First-principles data

reaction Ru(cymene)(tmm)* → Ru(cyclo[C(C(CH3)2)CHCHC(CH3)CHCH])(tmm)* + H* on Ru(0001) precovered with 5.0 H per nm², 1.59 nm² cell, cymene: p-cymene, tmm: trimethylenemethane by rev-vdW-DF2 (remark: this method missed its lab check on clean surfaces' barriers; the search may have missed a lower arrangement of the layer; any barrier to entering the layer is left out) => energy of the activated complex relative to the reactant in the gas phase -1.46 eV